Computed values

| compound | symmetry | case | theory | remark | result |
|---|---|---|---|---|---|
| perovskite SrTiO3 with 5 Sn for Ti in 8 formula units | - | one quasi-random cell, stress-free, space group P1, pseudocubic axes a ≤ b ≤ c | PBEsol on r2SCAN+rVV10 geometries | not checked against measurements; its symmetry isn't settled | mean Born effective charge of Sn along a 4.42 e; mean Born effective charge of Sn along b 4.42 e; mean Born effective charge of Sn along c 4.77 e; mean Born effective charge of O along a -2.54 e; mean Born effective charge of O along b -2.55 e; mean Born effective charge of O along c -2.58 e |
| the gas-phase dissociation SnMeBr3 → SnBr3 + CH3 | - | - | r2SCAN-D4//ωB97X-D3(BJ) | not checked against measurements | bond dissociation energy at 0 K 2.47 eV |
| amorphous InGaZnO4 (cooled at 3 K/ps) | - | Ga atom (bonded to 4 O; to 5 O without the defect; 3.88 Å from the defect) at interstitial H (charge +1; as a hydroxyl; nearest metals Zn at 2.3 Å, Ga at 2.4 Å, In at 2.5 Å, In at 2.8 Å and Zn at 3.0 Å) | DFT (r2SCAN) | such values missed their lab check; a learned potential made the glass; includes a lasting rearrangement of the glass | quadrupole coupling C_Q of ⁷¹Ga 20.6 MHz; field-gradient asymmetry η 0.84 |
| amorphous In-Ga-Zn-O (In:Ga:Zn = 3:2:1) | - | O atom (bonded to 2 In and 1 Ga; 3.91 Å from the defect) at interstitial H (charge -1; as a hydroxyl; nearest metals In at 2.6 Å, In at 2.7 Å, In at 2.9 Å, In at 2.9 Å and Ga at 3.2 Å) | DFT (r2SCAN) | not checked against measurements; a learned potential made the glass; it may ionize in a larger cell; metals trap two of the electrons, and in HSE06 such forms are almost never as stable as charge +1; without the cell's charged background, about 0.2 eV higher per unit of positive charge; with the core hole its sign may differ | initial-state O 1s binding-energy shift (relative to its element's mean in the defect-free film) -0.27 eV; initial-state O 1s binding-energy shift (relative to the same atom without the defect) 0.01 eV |
| hydroxylated m-ZrO<sub>2</sub>(-111) with 4.5 × 10¹⁴ bridging OH/cm² | - | reaction O-H* + Ru(tmm)(CO)3 → O-Ru(CO)3(tmm·H)* (Ru(tmm)(CO)3 = tricarbonyl(trimethylenemethane)ruthenium) at a full inhibitor layer of 3-hexyne (bound by hexyne + H* → C6H11*; 3.0 per nm²), less one molecule per cell,, A = 1.33 nm², P = 10 Pa | transition-state theory on optB88-vdW//r2SCAN+rVV10 | not checked against measurements; the reference layer relaxed to a lower form; with estimated vibrations | Arrhenius activation energy of the reaction from the adsorbed state (250 °C) 1.35 eV; log10 of the rate constant of the reaction from the adsorbed state in s⁻¹ (250 °C) 0.1; log10 of the reverse rate constant in s⁻¹ (250 °C) 2.1; log10 of the forward rate per site in s⁻¹, ignoring the reverse reaction (250 °C) -7.2 |
| gas-phase ion-pair dissociation e⁻ + BFBr → BBr⁺ + F⁻ + e⁻ | - | - | CCSD(T)//ωB97X-D3(BJ) | not checked against measurements | thermochemical threshold energy at 0 K 11.72 eV |
| wurtzite ZnO | - | C<sub>O</sub>, 1×10^20 uncharged defects per cm³, each with 2 unpaired electrons | PBEsol (partly with r2SCAN force constants) + T-matrix and Boltzmann transport | the same calculation in r2SCAN missed its lab check; leaves out scattering by the defect's spin or reorientation; the change in the bonds probably reaches beyond the atoms calculated; from a small supercell, whose images affect the defect strongly; the longest shear waves are probably too slow | mean phonon-defect scattering rate from the force-constant change alone (0.5 THz) 0.075 ns⁻¹; mean phonon-defect scattering rate from the force-constant change alone (1 THz) 0.92 ns⁻¹ |
| alpha-Al<sub>2</sub>O<sub>3</sub> | R-3c | F<sub>O</sub>–V<sub>O</sub> complex, global-minimum configuration found for each charge state | hybrid DFT (HSE06) | not checked against measurements | change in formation energy at a hydrostatic volume change of -1.5% (charge -1, Fermi level at the valence band top) 206 meV; change in formation energy at a hydrostatic volume change of +1.5% (charge -1, Fermi level at the valence band top) -217 meV; change in formation energy at -2% biaxial strain in the (001) plane (charge -1, Fermi level at the valence band top) -2 meV; change in formation energy at +2% biaxial strain in the (001) plane (charge -1, Fermi level at the valence band top) -455 meV; change in formation energy at -1% strain under uniaxial stress along [100] in the most favourable orientation (charge -1, Fermi level at the valence band top) -41 meV; change in formation energy at +1% strain under uniaxial stress along [100] in the most favourable orientation (charge -1, Fermi level at the valence band top) -126 meV |
| Si_2O≡Si dangling bond near the interface in Si(001)/SiO<sub>2</sub>/HfO<sub>2</sub> | - | d = 0.5 Å into Si, interface 4: lower Si(001)/SiO<sub>2</sub> | DFT (r2SCAN) | one site in one model; shallow levels aren't counted | stable charge across the gap of Si 0.00 e |
| third transition state in the aqueous cleavage of the Si-N bond of Si(NH2)2F-NHSiH3 (a cluster model of silicon nitride) by water (helped by ethylenediamine) | - | 3 further explicit waters, etchant at 1 mol/L, associative path; at this point: H transfer | ωB97M-V/SMD//B3LYP-D4 | - | Si-N Wiberg bond order (bond to the leaving group) 0.50; intrinsic atomic orbital charge on the central Si 1.78 e; intrinsic atomic orbital charge on the leaving N -1.06 e |
| gas-phase dissociation GeCl3(NEt2)⁺ → GeCl2(NEt2) + Cl⁺ | - | - | ωB97M-V//ωB97X-D3(BJ) | not checked against measurements; the ion is at best metastable | dissociation energy at 0 K 8.52 eV |
| Si-I | - | S<sub>Si</sub>, q = +2, without phonon-carrier scattering | PBEsol (partly with r2SCAN force constants) + T-matrix and Boltzmann transport | the same calculation in r2SCAN missed its lab check on dopants that give free carriers; from a small supercell, whose images affect the defect strongly | lattice thermal conductivity at 300 K (1e17 defects/cm³) 131 W/(m K); lattice thermal conductivity at 300 K (1e18 defects/cm³) 131 W/(m K); lattice thermal conductivity at 300 K (1e19 defects/cm³) 128 W/(m K); lattice thermal conductivity at 300 K (1e20 defects/cm³) 107 W/(m K); lattice thermal conductivity at 300 K (1e21 defects/cm³) 59.5 W/(m K) |